DFT results

DD-PBE0 run on AlNiScO4 (Imma), neutral oxygen-site vacancy (2-fold site), 28-atom host supercell (remark: not the ground state) finished: calculated largest energy gap near the Fermi level = 1.724 eV, calculated E_gap (HOMO-LUMO) = 1.724 eV, total spin magnetic moment of the cell = 8 μ_B, largest on-site spin moment = 1.706 μ_B
rVV10 run on PdGeSe4 (P2/m) finished: ΔEf = -0.2 eV atom⁻¹
DFT-HSE06 run on CuO(1 0 0) slab (I4/m), 10.3 Å thick film finished: vacuum work function = 4.9 eV; vs experimental value: CuO (tenorite, C2/c): work function = 5.3 eV
HSE06+D3(BJ) run on Sb3AsS6 (P21/m), bromine at the sulfur position (site 3 of 6), 1 of 24 replaced (remark: doubtful: it includes the strain energy of another functional's geometry) finished: substitutional energy = -0.1 eV
DFT-r2SCAN run on Al3Ga2Ti (P-4m2) finished: calculated VBM–CBM gap = 0.0 eV
DFT-r2SCAN run on RhCaN (P4/mmm) finished: a-axis length = 3.589 angstrom, cell parameter along the c axis = 3.746 angstrom
DFT-r2SCAN run on WTa5(1 1 0) slab (P4/mmm), 9.2 Å thick film finished: γ_surf = 2.7 J/m^2
DFT-r2SCAN run on Mo3Ti4 (C2/m) finished: a-axis length = 9.615 angstrom, unit-cell parameter b = 4.466 angstrom, cell parameter along the c axis = 5.281 angstrom, theoretical density = 7.069 g/cm³, avg. NN distance rNN = 2.686 angstrom, ∠(a, c) of the conventional cell = 96.73 degrees
DFT-HSE06 run on Ir3Mn (P-6m2) finished: N(E) within ~0.2 eV of EF = 0.656 states/eV per atom, average vF = 6.344 10⁵ m/s
DFT-HSE06 run on CaNbB4, (11-20) film, about 8 Å thick, with Mg for the outermost Ca finished: vacuum work function = 4.4 eV
optB88-vdW run on Pd13W3 (Amm2), hafnium at the tungsten position (next to 11 Pd and 1 W), 1 of 6 replaced finished: N(E) within ~0.4 eV of EF = 0.735 states/eV per atom
HSEsol run on Ga3Fe2(0001) slab (P-3m1), 9.8 Å thick film finished: vacuum work function = 4.8 eV
r2SCAN+D3(BJ)-ATM run on Nb2TaTiN4(1 1 0) slab (P4mm), 4.3 Å thick film finished: vacuum work function = 2.8 eV
DFT-PBEsol run on ZnCuHf4 (P4/mmm) finished: N(E) within ~0.4 eV of EF = 0.707 states/eV per atom
DFT-PBEsol run on ZnCoLa(10-10) slab (P-62m), 6.1 Å thick film finished: vacuum work function = 2.8 eV
DFT (LDA) run on PdRa2O3(1 0 0) slab (Immm), 7.9 Å thick film finished: vacuum work function = 2.2 eV
BEEF-vdW run on AlB2-type YB2 finished: N(E) within ~0.4 eV of EF = 0.326 states/eV per atom
DFT-PBEsol run on Sc4SiPS2 (I-4m2) finished: bulk modulus B0 = 100 GPa
DFT-r2SCAN run on Sn3PtIr2La3 (P31m), bismuth at the tin position, 1 of 9 replaced finished: N(E) within ~0.4 eV of EF = 0.407 states/eV per atom
DFT-HSE06 run on Zr3TiWSi3 (P-6c2) finished: N(E) within ~0.4 eV of EF = 0.456 states/eV per atom
DFT-r2SCAN run on RhRuHf2(1 1 0) slab (Fm-3m), 6.8 Å thick film finished: γ_surf = 2.0 J/m^2
MACE-MPA-0 (machine-learned potential) run on MoW2S6 (P1), arsenic at the sulfur position (site 5 of 6), 1 of 24 replaced (remark: doubtful: it includes the strain energy of another functional's geometry) finished: substitutional energy = 1.8 eV
HSEsol run on SnGeSeTe(11-20) slab (R3m), 4.2 Å thick film finished: E_vac − E_CBM = 3.8 eV
DFT-r2SCAN run on Nb4B2SnGe(11-20) slab (P-6m2), 4.9 Å thick film finished: avg. NN distance rNN = 2.324 angstrom, height difference between the highest and lowest nuclei in the film = 3.357 angstrom, minimum atomic pair distance r_min = 2.143 angstrom
DFT-PBEsol run on Ta6WCo5 (Immm) (remark: not the ground state) finished: net spin moment = 0.6 μB per atom
DFT (LDA) run on MoSSe (Pnnm), 2D slab, 2L finished: E_vac − E_VBM = 5.5 eV
MACE-MPA-0 (machine-learned potential) run on CoPt4Cu5 (P-1), (001) surface, 11.3 Å film finished: γ_surf = 1.6 J/m^2
DFT-PBEsol run on La6CSb2, slab model of the (111) surface, around 12 Å in thickness, indices relative to the ordered structure's axes, outermost La exchanged for Sm finished: net spin moment = 2.1 μB per atom
DFT-r2SCAN run on NbMo2 (P-3m1) finished: a-axis length = 4.514 angstrom, cell parameter along the c axis = 5.559 angstrom, theoretical density = 9.641 g/cm³, avg. NN distance rNN = 2.763 angstrom, minimum atomic pair distance r_min = 2.761 angstrom
DFT-PBEsol run on NaGaTe2 (I-42d), Si substituting for Ga, 1 in 8 finished: substitutional energy = 1.7 eV
DFT-r2SCAN run on TiSi2 (P21/m) finished: calculated VBM–CBM gap = 0.0 eV; vs experimental value: TiSi2 (face-centred orthorhombic, Fddd): band gap = 0 eV (a metal, no gap)
PBEsol+DMFT run on Mg2Ni3P (P63/mmc), (10-10) surface, 8.5 Å film finished: largest persistent d-electron local moment in the paramagnet = 0.079 μ_B, largest equal-time local magnetic moment of any d shell = 0.950 μ_B, ratio of the quasiparticle effective mass to the band mass = 1.272